formula  space group  case  functional  nearest-neighbor distance of Ti at the dislocation core, charge state 0 [angstrom]  Löwdin charge on Ti at the dislocation core in charge state 0 [e]  distance of the lowest-energy site from the dislocation core centre, charge state 0 [angstrom]  excess Voronoi volume, in the undecorated dislocation core, of the lowest-energy site for defect charge 0 [%]
cubic Si (silicon)  Fd3̄m, no. 227  Ti replacing Si at a full screw dislocation, Burgers vector 1/2⟨110⟩, line along ⟨110⟩, core structure: glide set, reconstructed with a double period, one defect per 15.4 Å of line  r²SCAN  2.44  0.78  0.9  4.5